Computed values

r²SCAN+rVV10 run on α-cristobalite SiO₂(101) surface with 4.9 single silanol groups per nm², band of the Si-O stretch of O bonded to Mg and Si (the lower in wavenumber of 2 such; one mode per cell) at the reacting site before the step Mg-O-H* + HfCl4 → Mg-O-HfCl3* + HCl (earlier: MgCp2 binds at O-H and loses Cp as CpH, then H2O replaces the grafted group's Cp with OH, releasing CpH), 1.6 nm² surface cell (remark: not checked against measurements; other bonds also changed, which the equation doesn't show) finished: infrared intensity (per cell, field normal to the surface) = 100 km/mol